Calculated properties

Calculations on an O atom (bonded to 2 Ga and 2 Zn; 2.82 Å from the defect) at interstitial H (charge +1; as a hydroxyl; nearest metals Ga at 2.5 Å, Zn at 2.5 Å, Zn at 2.7 Å, Ga at 2.7 Å and Ga at 2.8 Å) in amorphous InGaZnO4 with HSE06 on r2SCAN geometries (remark: such values missed their lab check; a learned potential made the glass; includes a lasting rearrangement of the glass) yield a ¹⁷O NMR quadrupolar coupling parameter C_Q of 4.44 MHz. With HSE06 on r2SCAN geometries, we obtain for an O atom (bonded to 1 In and 3 Zn at 1.99 to 2.11 Å) in amorphous In-Ga-Zn oxide (In:Ga:Zn = 1:3:2) (defect-free, quenched sample 5) (remark: such values missed their lab check; a learned potential made the glass) a ¹⁷O NMR quadrupolar coupling parameter C_Q of -2.80 MHz. Calculations on an O atom (bonded to 2 In and 2 Zn; 3.16 Å from the defect) at interstitial H (charge -1; as H on metal; nearest metals Zn at 1.7 Å, Zn at 1.9 Å, In at 2.2 Å, Zn at 2.7 Å and Ga at 3.5 Å) in amorphous In-Ga-Zn oxide (In:Ga:Zn = 1:1:2) with HSE06 on r2SCAN geometries (remark: such values missed their lab check; a learned potential made the glass; usually not the lowest form at this charge) yield a ¹⁷O NMR quadrupolar coupling parameter C_Q of 2.00 MHz. With r2SCAN with semicore states, we obtain for an O atom (bonded to 1 In and 2 Ga at 1.86 to 2.17 Å) in amorphous InGaZnO_x (In/Ga/Zn molar ratio 4/2/3) (defect-free, quenched sample 2) (remark: such values missed their lab check; a learned potential made the glass) a ¹⁷O NMR quadrupolar coupling parameter C_Q of 4.57 MHz. Calculations on an O atom (bonded to 4 In; 3.42 Å from the defect) at an O vacancy (charge 0; the missing O was bonded to 3 In and 1 Ga; nearest metals In at 1.8 Å, Ga at 1.9 Å, In at 2.6 Å, In at 3.4 Å and In at 3.6 Å) in amorphous InGaZnO_x (In/Ga/Zn molar ratio 2/1/1) with LAK on r2SCAN geometries (remark: such values missed their lab check; a learned potential made the glass) yield a ¹⁷O NMR quadrupolar coupling parameter C_Q of 3.21 MHz. With LAK on r2SCAN geometries, we obtain for an O atom (bonded to 2 Ga and 1 Zn; 2.91 Å from the defect) (the lower in coupling of 2 such) at an O vacancy (charge 0; the missing O was bonded to 3 Ga; nearest metals Ga at 1.6 Å, Ga at 1.7 Å, Ga at 2.4 Å, Ga at 2.8 Å and Zn at 3.1 Å) in amorphous GaZnO_x (Ga/Zn = 2/1) (remark: such values missed their lab check; a learned potential made the glass; includes a lasting rearrangement of the glass) a ¹⁷O NMR quadrupolar coupling parameter C_Q of 4.62 MHz. With HSE06 on r2SCAN geometries, we obtain for an O atom (bonded to 1 In and 2 Ga; 3.16 Å from the defect) at interstitial H (charge -1; as H on metal; nearest metals In at 1.9 Å, In at 2.0 Å, Ga at 2.6 Å, In at 2.9 Å and Ga at 3.4 Å) in amorphous InGaO_x (In/Ga = 1/1) (remark: such values missed their lab check; a learned potential made the glass; usually not the lowest form at this charge; includes a lasting rearrangement of the glass) a ¹⁷O NMR quadrupolar coupling parameter C_Q of 5.44 MHz. With LAK on r2SCAN geometries, we obtain for an O atom (bonded to 3 In and 1 Zn; 3.87 Å from the defect) at interstitial H (charge -1; as a hydroxyl; nearest metals Zn at 2.4 Å, Zn at 2.4 Å, Zn at 2.5 Å, In at 2.7 Å and In at 3.0 Å) in amorphous InZnO_x (In/Zn = 1/1) (remark: such values missed their lab check; a learned potential made the glass; it may ionize in a larger cell; metals trap two of the electrons, and in HSE06 such forms are almost never as stable as charge +1) a ¹⁷O NMR quadrupolar coupling parameter C_Q of 2.86 MHz.